Calculated properties

Task: estimate the LAK on r²SCAN geometries result for an O atom (bonded to 2 In and 1 Ga; to 1 In, 2 Ga and 1 Zn without the defect; 1.65 Å from the defect) at an O vacancy (charge +2; the missing O was bonded to 3 In; nearest metals In at 1.9 Å, In at 2.3 Å, In at 2.3 Å, Ga at 3.0 Å and Ga at 3.5 Å) in amorphous InGaZnO4 generated with a cooling rate of 3 K/ps (remark: such values missed their lab check; a learned potential made the glass).
Answer: quadrupole coupling C_Q of ¹⁷O 5.64 MHz

Q: What does HSE06 on r²SCAN geometries give for an O atom (bonded to 2 In, 1 Ga and 1 Zn; 3.15 Å from the defect) at interstitial H (charge -1; as a hydroxyl; nearest metals In at 2.6 Å, In at 2.7 Å, In at 3.0 Å, Zn at 3.0 Å and In at 3.2 Å) in a-In–Ga–Zn–O with cation ratio In:Ga:Zn = 4:2:3 (remark: such values missed their lab check; a learned potential made the glass; metals trap two of the electrons, and in HSE06 such forms are almost never as stable as charge +1)?
A: The quadrupole coupling C_Q of ¹⁷O is -2.61 MHz.